Crystal; Space group; Functional; Incompressibility [GPa]
orthorhombic Ba₈RhPdPt₂; Cmmm, No. 65; r²SCAN; 24
monoclinic Ag₃SnF₇; Cm, No. 8; r²SCAN; 60
cubic Ba₃Ir₄Zn₄; I4̄3m, No. 217; r²SCAN; 82
monoclinic La₅YN₅; C2/m, No. 12; r²SCAN; 105
hexagonal La₃Mg₃Ir₂Pd; P6̄2m, No. 189; r²SCAN; 77
cubic Y₄Pd₁₂Zn; Im3̄m, No. 229; r²SCAN; 137
trigonal ordered W₀.₂₅Mo₀.₇₅Te₀.₅Se₀.₅S; P3m1, No. 156; r²SCAN+rVV10; 53
tetragonal LaRhGa₅; P4/mmm, No. 123; r²SCAN; 86
orthorhombic Cu₂ZnO₃; Pmmn, No. 59; r²SCAN; 106
trigonal RhPtBi₂; P3̄m1, No. 164; r²SCAN; 120
cubic WN₂; Fd3̄m, No. 227; r²SCAN; 131
orthorhombic Al₅P₃S₃; Pmm2, No. 25; r²SCAN; 60